Calculations on the MoTeSe/PtSe₂ vdW heterojunction with HSE06 with r²SCAN's spin-orbit shift yield a calculated bandgap of PtSe₂ of 1.741 eV and a calculated bandgap of MoTeSe of 1.592 eV. With HSE06 with r²SCAN's spin-orbit shift, we obtain for the InSe/MoS₂ vdW heterojunction a calculated bandgap of MoS₂ of 2.074 eV and a calculated bandgap of InSe of 2.388 eV. Calculations on PtSSe on Mo0.5W0.5S2 with HSE06 with r²SCAN's spin-orbit shift yield a calculated bandgap of Mo₀.₅W₀.₅S₂ of 2.051 eV and a calculated bandgap of PtSSe of 2.111 eV. Calculations on the MoSeS/MoSe₂ vdW heterojunction with HSE06 with r²SCAN's spin-orbit shift yield a calculated bandgap of MoSe₂ of 1.795 eV and a calculated bandgap of MoSeS of 1.938 eV. Calculations on the PtTe₂/Mo₀.₇₅W₀.₂₅Se₂ vdW heterojunction with HSE06 with r²SCAN's spin-orbit shift yield a calculated bandgap of Mo₀.₇₅W₀.₂₅Se₂ of 1.776 eV and a calculated bandgap of PtTe₂ of 0.646 eV. Calculations on the SnS/GaTe vdW heterojunction with HSE06 with r²SCAN's spin-orbit shift yield a calculated bandgap of GaTe of 2.105 eV and a calculated bandgap of SnS of 2.126 eV. With HSE06 with r²SCAN's spin-orbit shift, we obtain for the SnSe₂/GeI₂ vdW heterojunction a calculated bandgap of GeI₂ of 2.665 eV and a calculated bandgap of SnSe₂ of 1.452 eV. Calculations on the WTeSe/HfS₂ vdW heterojunction with HSE06 with r²SCAN's spin-orbit shift yield a calculated bandgap of HfS₂ of 2.007 eV and a calculated bandgap of WTeSe of 1.493 eV. With HSE06 with r²SCAN's spin-orbit shift, we obtain for the MoTe₂/PtSeTe vdW heterojunction a calculated bandgap of PtSeTe of 1.131 eV and a calculated bandgap of MoTe₂ of 1.367 eV. With HSE06 with r²SCAN's spin-orbit shift, we obtain for the HfSeS/ZrSSe vdW heterojunction a calculated bandgap of ZrSSe of 1.376 eV and a calculated bandgap of HfSeS of 1.411 eV. With HSE06 with r²SCAN's spin-orbit shift, we obtain for the GaTe/SnS₂ vdW heterojunction a calculated bandgap of SnS₂ of 2.457 eV and a calculated bandgap of GaTe of 2.105 eV. With HSE06 with r²SCAN's spin-orbit shift, we obtain for the MoSeS/Mo₀.₇₅W₀.₂₅S₂ vdW heterojunction a calculated bandgap of Mo₀.₇₅W₀.₂₅S₂ of 2.064 eV and a calculated bandgap of MoSeS of 1.938 eV.